Simulation summary

cubic cadmium tin arsenide Cd6Sn5As12 (No. 217) was studied in r2SCAN+rVV10, where its shear elastic modulus equals 22 GPa and its tensile modulus equals 58 GPa.
monoclinic GeAs2Te4 (No. 12) was studied in r2SCAN+rVV10, where its shear elastic modulus equals 23 GPa and its tensile modulus equals 55 GPa.
double perovskite CaFeTi2O6 was studied in r2SCAN+U, where its shear elastic modulus equals 114 GPa and its tensile modulus equals 289 GPa.
Within r2SCAN meta-GGA, orthorhombic LaSiP3 (No. 33) is found to have a shear elastic modulus of 41 GPa and a tensile modulus of 101 GPa.
orthorhombic BaMgTe2O7 (No. 40) was studied in r2SCAN+rVV10, where its shear elastic modulus equals 50 GPa and its tensile modulus equals 126 GPa.
tetragonal Sc2HfTaCN3 (No. 99) was studied in r2SCAN meta-GGA, where its shear elastic modulus equals 196 GPa and its tensile modulus equals 469 GPa.
rhombohedral ordered WSe0.8S1.2 (No. 160) was studied in r2SCAN+D4, where its shear elastic modulus equals 39 GPa and its tensile modulus equals 94 GPa.
V5P9 (Cm) was studied in r2SCAN meta-GGA, where its shear elastic modulus equals 131 GPa and its tensile modulus equals 309 GPa.
Within r2SCAN+rVV10, LuGG garnet is found to have a shear elastic modulus of 93 GPa and a tensile modulus of 240 GPa.
rhombohedral thorium manganese cobalt phosphide ThMn3CoP12 (No. 148) was studied in r2SCAN meta-GGA, where its shear elastic modulus equals 126 GPa and its tensile modulus equals 297 GPa.
tetragonal rhenium gallium silicide ReGaSi (No. 129) was studied in r2SCAN meta-GGA, where its shear elastic modulus equals 171 GPa and its tensile modulus equals 408 GPa.
Ba3(AsO4)2 (R-3m) was studied in r2SCAN meta-GGA, where its shear elastic modulus equals 36 GPa and its tensile modulus equals 94 GPa.
monoclinic intermetallic MnCo4In11 (No. 10) was studied in r2SCAN meta-GGA, where its shear elastic modulus equals 47 GPa and its tensile modulus equals 117 GPa.
monoclinic K2LaAg(BO3)2 (No. 14) was studied in r2SCAN meta-GGA, where its shear elastic modulus equals 26 GPa and its tensile modulus equals 69 GPa.
Within r2SCAN meta-GGA, RbK3PbGe3 (P-43n) is found to have a shear elastic modulus of 7 GPa and a tensile modulus of 18 GPa.
Within r2SCAN meta-GGA, tetragonal copper manganese aluminum telluride Cu4Mn13Al11Te32 (No. 81) is found to have a shear elastic modulus of 14 GPa and a tensile modulus of 39 GPa.